Simulation summary

Compound & Space group & Case & Theory & Remark & Result \\
\hline
orthorhombic La4Se3SF4 & Fmm2 & - & r2SCAN+D3(BJ) & - & ε∞ (isotropic average) 5.658; static refractive index n(0) averaged over directions 2.379 \\
cubic TiIrRhCu & F-43m & - & r2SCAN+SOC & - & near-Fermi-level density of states (DOS, window half-width ≈ 0.2 eV) 1.010 states/eV per atom; average Fermi velocity 2.640 10⁵ m/s \\
orthorhombic BAl3P3As & Pmm2 & - & GFN1-xTB (tight binding) & - & average volume per atom 19 Å3/atom \\
hexagonal Cu2Si & P-62m & - & vdW-DF-cx & - & formation energy from the elements 0.0 eV/atom \\
tetragonal Li6S2Se & I4/mmm & (001)-plane biaxial strain: -0.75% & r2SCAN & without LO-TO splitting & maximum zone-center phonon frequency (no LO-TO splitting) 487 cm-1 \\
rhombohedral Sr2FeAuO6 & R-3 & - & PBEsol & not the ground state & near-Fermi-level density of states (DOS, window half-width ≈ 0.2 eV) 0.253 states/eV per atom; spin polarization near EF -22.78 %; largest atomic spin magnetic moment 2.622 Bohr magnetons \\
CsLiGa2S4 & I-4 & - & PBEsol & - & average electron effective mass 0.34 m0 \\
hexagonal Nb4AlGeC2 & P-6m2 & - & r2SCAN & - & ab-plane electron-phonon resistivity at 300 K 14.20 μΩ cm; phonon resistivity ρph parallel to c at T = 300 K 92.59 μΩ cm; EPC constant λ 0.316; electron mean free path (EMFP) at 300 K 9.672 nm \\